Computed values

When Pd5Sn(110) (space group Cmme, orthorhombic) (film 6.8 angstroms in thickness) is calculated with HSE06 (remark: doubtful: it includes the strain energy of another functional's geometry), the surface energy is 1.27 J m⁻².